CHGNet 0.3.0 (machine-learned potential) gives Lu₂FeLaO₆ (Amm2, orthorhombic) a lowest optical phonon frequency at Γ (imaginary shown as negative) of 65.11 cm^-1.
DFT-PBEsol gives ordered Mg₀.₅Zn₀.₅O (I4₁/amd, tetragonal) a lowest optical phonon frequency at Γ (imaginary shown as negative) of 158.2 cm^-1, a relative permittivity ε_r (electronic contribution, averaged over directions) of 4.191, a polarization-averaged long-wavelength refractive index of 2.047 and an optical birefringence (extraordinary minus ordinary) of -0.052.
MACE-MPA-0+D3(BJ) (machine-learned potential) predicts that InTlP₂ (R3m, rhombohedral) (+1% biaxial strain in the (11-20) plane) has a lowest optical phonon frequency at Γ (imaginary shown as negative) of 43.02 cm^-1.
PET-OMat-S (machine-learned potential) predicts that Sn₂NiCu₅ (Amm2, orthorhombic) has a lowest optical phonon frequency at Γ (imaginary shown as negative) of 79.56 cm^-1.
PET-MAD-S 1.6 (machine-learned potential) predicts that W2MoO9 (Cmmm) has a lowest optical phonon frequency at Γ (imaginary shown as negative) of -354.9 cm^-1.
vdW-DF2 predicts that Ga₂PtLi (Fm3̄m, cubic) has a lowest optical phonon frequency at Γ (imaginary shown as negative) of 104.8 cm^-1.
PET-MAD-S 1.6 (machine-learned potential) predicts that SiTi (Fm3̄m, cubic) (-1% biaxial strain in the (001) plane) has a lowest optical phonon frequency at Γ (imaginary shown as negative) of 417.5 cm^-1.
DFT-PBEsol predicts that TaNbC2 (P4/mmm) has a lowest optical phonon frequency at Γ (imaginary shown as negative) of 180.7 cm^-1.